crystal & case & functional & remark & result \\
\hline
a-GaZnO (Ga:Zn = 2:1) & Ga atom (bonded to 6 O; to 5 O without the defect; 3.82 Å from the defect) at an O vacancy holding one H (charge -1; as H on metal; the missing O was bonded to 2 Ga and 1 Zn; nearest metals Ga at 1.4 Å, Zn at 1.5 Å, Ga at 2.1 Å, Zn at 3.1 Å and Ga at 3.3 Å) & r2SCAN meta-GGA & not checked against measurements; a learned potential made the glass; metals trap two of the electrons, and in HSE06 such forms are almost never as stable as charge +1; without the cell's charged background, about 0.2 eV higher per unit of positive charge; with the core hole its sign may differ & initial-state Ga 1s binding-energy shift (relative to its element's mean in the defect-free film) -0.28 eV; initial-state Ga 1s binding-energy shift (relative to the same atom without the defect) -0.19 eV \\
a-InGaZnO (In:Ga:Zn = 1:3:2) & Ga atom (bonded to 4 O; 2.66 Å from the defect) at an O vacancy holding one H (charge +1; as H on metal; the missing O was bonded to 1 In, 1 Ga and 1 Zn; nearest metals Zn at 1.8 Å, In at 2.2 Å, Ga at 2.7 Å, Zn at 3.3 Å and Zn at 3.7 Å) & r2SCAN meta-GGA & not checked against measurements; a learned potential made the glass; without the cell's charged background, about 0.2 eV higher per unit of positive charge; with the core hole its sign may differ & initial-state Ga 1s binding-energy shift (relative to its element's mean in the defect-free film) 0.80 eV; initial-state Ga 1s binding-energy shift (relative to the same atom without the defect) 0.40 eV \\
a-InGaO (In:Ga = 1:1) & Ga atom (neighbours O at 1.80, 1.83, 1.87 and 1.91 Å; nearest metal Ga at 3.07 Å), defect-free quenched configuration #1 & r2SCAN meta-GGA & not checked against measurements; a learned potential made the glass & initial-state Ga 1s binding-energy shift (relative to its element's mean in the defect-free film) 0.32 eV \\
am-InGaZnO4 & Ga atom (neighbours O at 1.90, 1.94, 1.98 and 1.98 Å; H at 1.61 Å; nearest metal In at 2.97 Å; 1.61 Å from the defect) at an O vacancy holding one H (charge -1; as H on metal; the missing O was bonded to 2 In, 1 Ga and 1 Zn; nearest metals In at 2.1 Å, Ga at 2.1 Å, Zn at 2.2 Å, In at 2.3 Å and Zn at 3.3 Å) & r2SCAN meta-GGA & not checked against measurements; a learned potential made the glass; it may ionize in a larger cell; metals trap two of the electrons, and in HSE06 such forms are almost never as stable as charge +1; without the cell's charged background, about 0.2 eV higher per unit of positive charge; with the core hole its sign may differ & initial-state Ga 1s binding-energy shift (relative to its element's mean in the defect-free film) 0.48 eV; initial-state Ga 1s binding-energy shift (relative to the same atom without the defect) 0.08 eV \\